Q: What does scalar-relativistic Hartree-Fock give for a pair of neutral He and V atoms in vacuum (spin-polarized (unrestricted), lowest state found) (remark: unlike r2SCAN's)?
A: The net number of unpaired spins (0.5 Å apart) is 3, the net number of unpaired spins (1.1 Å apart) is 3, the net number of unpaired spins (1.2 Å apart) is 3, the net number of unpaired spins (1.3 Å apart) is 3, the net number of unpaired spins (2.2 Å apart) is 3 and the net number of unpaired spins (2.4 Å apart) is 3.

Q: What does scalar-relativistic MP2 give for a pair of neutral Ru and Ir atoms in vacuum (spin-polarized (unrestricted), lowest state found) (remark: less sure, as one determinant describes the pair poorly; unlike r2SCAN's)?
A: The net number of unpaired spins (2 Å apart) is 1.

Task: estimate the scalar-relativistic r2SCAN result for an isolated pair of neutral Ag and Au atoms (lowest electronic state found, spin-unrestricted).
Answer: net number of unpaired spins (0.9 Å apart) 0.00, net number of unpaired spins (1.1 Å apart) 4, net number of unpaired spins (1.3 Å apart) 0.00, net number of unpaired spins (1.4 Å apart) 0.00, net number of unpaired spins (1.5 Å apart) 0.00 and net number of unpaired spins (1.6 Å apart) 0.00

Task: estimate the scalar-relativistic r2SCAN result for a pair of neutral Ga and Y atoms in vacuum (spin-polarized (unrestricted), lowest state found) (remark: spin-contaminated, so the true ground state's may differ).
Answer: net number of unpaired spins (2.4 Å apart) 2

Task: estimate the scalar-relativistic Hartree-Fock result for a pair of neutral Ne and Re atoms in vacuum (spin-polarized (unrestricted), lowest state found) (remark: unlike r2SCAN's).
Answer: net number of unpaired spins (1.5 Å apart) 5 and net number of unpaired spins (1.6 Å apart) 5

Q: What does scalar-relativistic MP2 give for a pair of neutral Se and Ir atoms in vacuum (spin-polarized (unrestricted), lowest state found) (remark: unlike r2SCAN's)?
A: The net number of unpaired spins (2 Å apart) is 1.

Q: What does scalar-relativistic r2SCAN give for a pair of neutral Mo and Pt atoms in vacuum (spin-polarized (unrestricted), lowest state found)?
A: The net number of unpaired spins (0.8 Å apart) is 4, the net number of unpaired spins (0.9 Å apart) is 4, the net number of unpaired spins (1 Å apart) is 4, the net number of unpaired spins (1.1 Å apart) is 4, the net number of unpaired spins (1.2 Å apart) is 4 and the net number of unpaired spins (1.3 Å apart) is 4.

Task: estimate the scalar-relativistic CCSD(T) result for a pair of neutral Si and Ge atoms in vacuum (spin-polarized (unrestricted), lowest state found) (remark: unlike r2SCAN's).
Answer: net number of unpaired spins (0.4 Å apart) 0.00 and net number of unpaired spins (1.8 Å apart) 0.00

Q: What does scalar-relativistic CCSD(T) give for an isolated pair of neutral Li and Nb atoms (lowest electronic state found, spin-unrestricted) (remark: unlike r2SCAN's)?
A: The net number of unpaired spins (1.8 Å apart) is 4 and the net number of unpaired spins (2 Å apart) is 4.

Q: What does scalar-relativistic r2SCAN give for a pair of neutral Cu and Xe atoms in vacuum (spin-polarized (unrestricted), lowest state found)?
A: The net number of unpaired spins (0.7 Å apart) is 1, the net number of unpaired spins (0.8 Å apart) is 1, the net number of unpaired spins (0.9 Å apart) is 1, the net number of unpaired spins (1 Å apart) is 1, the net number of unpaired spins (1.1 Å apart) is 1 and the net number of unpaired spins (1.2 Å apart) is 1.

Task: estimate the scalar-relativistic r2SCAN result for a pair of neutral P and Pd atoms in vacuum (spin-polarized (unrestricted), lowest state found).
Answer: net number of unpaired spins (0.6 Å apart) 1, net number of unpaired spins (0.7 Å apart) 1, net number of unpaired spins (0.8 Å apart) 1, net number of unpaired spins (0.9 Å apart) 3, net number of unpaired spins (1 Å apart) 3 and net number of unpaired spins (1.1 Å apart) 3

Q: What does scalar-relativistic MP2 give for a pair of neutral B and Co atoms in vacuum (spin-polarized (unrestricted), lowest state found) (remark: unlike r2SCAN's)?
A: The net number of unpaired spins (1.4 Å apart) is 0.00.

Q: What does scalar-relativistic MP2 give for a pair of neutral Co and Os atoms in vacuum (spin-polarized (unrestricted), lowest state found) (remark: unlike r2SCAN's)?
A: The net number of unpaired spins (1.5 Å apart) is 1.

Q: What does scalar-relativistic r2SCAN give for a pair of neutral Pt and Bi atoms in vacuum (spin-polarized (unrestricted), lowest state found)?
A: The net number of unpaired spins (1 Å apart) is 1, the net number of unpaired spins (1.1 Å apart) is 1, the net number of unpaired spins (1.2 Å apart) is 1, the net number of unpaired spins (1.3 Å apart) is 3, the net number of unpaired spins (1.4 Å apart) is 3 and the net number of unpaired spins (1.5 Å apart) is 1.

Task: estimate the scalar-relativistic r2SCAN result for a pair of neutral Ir and Tl atoms in vacuum (spin-polarized (unrestricted), lowest state found) (remark: spin-contaminated, so the true ground state's may differ).
Answer: net number of unpaired spins (0.45 Å apart) 0.00

Q: What does scalar-relativistic r2SCAN give for a pair of neutral Y and Ba atoms in vacuum (spin-polarized (unrestricted), lowest state found)?
A: The net number of unpaired spins (0.35 Å apart) is 1, the net number of unpaired spins (0.4 Å apart) is 1, the net number of unpaired spins (0.45 Å apart) is 1, the net number of unpaired spins (0.5 Å apart) is 5, the net number of unpaired spins (0.6 Å apart) is 1 and the net number of unpaired spins (0.7 Å apart) is 3.

Q: What does scalar-relativistic Hartree-Fock give for a pair of neutral Ta and Pt atoms in vacuum (spin-polarized (unrestricted), lowest state found) (remark: unlike r2SCAN's)?
A: The net number of unpaired spins (0.7 Å apart) is 3, the net number of unpaired spins (1.5 Å apart) is 3, the net number of unpaired spins (1.6 Å apart) is 3, the net number of unpaired spins (1.8 Å apart) is 3 and the net number of unpaired spins (2 Å apart) is 3.

Q: What does scalar-relativistic MP2 give for a pair of neutral Li and Sc atoms in vacuum (spin-polarized (unrestricted), lowest state found) (remark: unlike r2SCAN's)?
A: The net number of unpaired spins (0.15 Å apart) is 2.

Task: estimate the scalar-relativistic Hartree-Fock result for a pair of neutral F and Nb atoms in vacuum (spin-polarized (unrestricted), lowest state found) (remark: unlike r2SCAN's).
Answer: net number of unpaired spins (0.9 Å apart) 4, net number of unpaired spins (1 Å apart) 4, net number of unpaired spins (1.1 Å apart) 2 and net number of unpaired spins (1.2 Å apart) 2

Task: estimate the scalar-relativistic Hartree-Fock result for a pair of neutral Co and Rb atoms in vacuum (spin-polarized (unrestricted), lowest state found) (remark: unlike r2SCAN's).
Answer: net number of unpaired spins (1.3 Å apart) 2, net number of unpaired spins (1.4 Å apart) 2, net number of unpaired spins (1.5 Å apart) 2 and net number of unpaired spins (1.6 Å apart) 2

Q: What does scalar-relativistic r2SCAN give for a pair of neutral Mg and Ga atoms in vacuum (spin-polarized (unrestricted), lowest state found) (remark: spin-contaminated, so the true ground state's may differ)?
A: The net number of unpaired spins (0.7 Å apart) is 1.

Task: estimate the scalar-relativistic r2SCAN result for a pair of neutral Mg and Sr atoms in vacuum (spin-polarized (unrestricted), lowest state found).
Answer: net number of unpaired spins (0.2 Å apart) 0.00, net number of unpaired spins (0.25 Å apart) 0.00, net number of unpaired spins (0.3 Å apart) 0.00, net number of unpaired spins (0.35 Å apart) 0.00, net number of unpaired spins (0.4 Å apart) 0.00 and net number of unpaired spins (0.45 Å apart) 0.00

Q: What does scalar-relativistic r2SCAN give for a pair of neutral H and Co atoms in vacuum (spin-polarized (unrestricted), lowest state found)?
A: The net number of unpaired spins (0.6 Å apart) is 2, the net number of unpaired spins (0.7 Å apart) is 2, the net number of unpaired spins (0.8 Å apart) is 2, the net number of unpaired spins (0.9 Å apart) is 2, the net number of unpaired spins (1 Å apart) is 2 and the net number of unpaired spins (1.1 Å apart) is 2.

Task: estimate the scalar-relativistic LDA result for a pair of neutral Cr and Tl atoms in vacuum (spin-polarized (unrestricted), lowest state found) (remark: unlike r2SCAN's).
Answer: net number of unpaired spins (1.1 Å apart) 1, net number of unpaired spins (1.2 Å apart) 3, net number of unpaired spins (1.3 Å apart) 3 and net number of unpaired spins (1.6 Å apart) 3

Task: estimate the scalar-relativistic ωB97M-V result for an isolated pair of neutral Li and Ti atoms (lowest electronic state found, spin-unrestricted) (remark: unlike r2SCAN's).
Answer: net number of unpaired spins (1.1 Å apart) 1, net number of unpaired spins (1.2 Å apart) 1 and net number of unpaired spins (1.3 Å apart) 1

Q: What does scalar-relativistic r2SCAN give for a pair of neutral Ga and Nb atoms in vacuum (spin-polarized (unrestricted), lowest state found)?
A: The net number of unpaired spins (0.7 Å apart) is 2, the net number of unpaired spins (0.8 Å apart) is 2, the net number of unpaired spins (0.9 Å apart) is 2, the net number of unpaired spins (1 Å apart) is 2, the net number of unpaired spins (1.1 Å apart) is 2 and the net number of unpaired spins (1.2 Å apart) is 2.

Task: estimate the scalar-relativistic Hartree-Fock result for a pair of neutral He and Ta atoms in vacuum (spin-polarized (unrestricted), lowest state found) (remark: unlike r2SCAN's).
Answer: net number of unpaired spins (0.45 Å apart) 5, net number of unpaired spins (1.3 Å apart) 5, net number of unpaired spins (1.4 Å apart) 5, net number of unpaired spins (1.5 Å apart) 5, net number of unpaired spins (2 Å apart) 5 and net number of unpaired spins (2.2 Å apart) 5

Task: estimate the scalar-relativistic r2SCAN result for a pair of neutral Se and I atoms in vacuum (spin-polarized (unrestricted), lowest state found).
Answer: net number of unpaired spins (0.3 Å apart) 3, net number of unpaired spins (0.35 Å apart) 3, net number of unpaired spins (0.4 Å apart) 3, net number of unpaired spins (0.45 Å apart) 3, net number of unpaired spins (0.5 Å apart) 5 and net number of unpaired spins (0.6 Å apart) 5

Task: estimate the scalar-relativistic MP2 result for a pair of neutral Cu and Os atoms in vacuum (spin-polarized (unrestricted), lowest state found) (remark: unlike r2SCAN's).
Answer: net number of unpaired spins (1.5 Å apart) 1

Q: What does scalar-relativistic r2SCAN give for a pair of neutral Ti and Ta atoms in vacuum (spin-polarized (unrestricted), lowest state found) (remark: spin-contaminated, so the true ground state's may differ)?
A: The net number of unpaired spins (1.5 Å apart) is 1 and the net number of unpaired spins (1.6 Å apart) is 1.

Q: What does scalar-relativistic r2SCAN give for a pair of neutral Hf and Os atoms in vacuum (spin-polarized (unrestricted), lowest state found) (remark: spin-contaminated, so the true ground state's may differ)?
A: The net number of unpaired spins (0.9 Å apart) is 0.00, the net number of unpaired spins (1 Å apart) is 0.00, the net number of unpaired spins (1.1 Å apart) is 0.00, the net number of unpaired spins (1.2 Å apart) is 0.00, the net number of unpaired spins (1.3 Å apart) is 0.00 and the net number of unpaired spins (1.4 Å apart) is 0.00.

Task: estimate the scalar-relativistic r2SCAN result for a pair of neutral Sn and Lu atoms in vacuum (spin-polarized (unrestricted), lowest state found).
Answer: net number of unpaired spins (2.6 Å apart) 3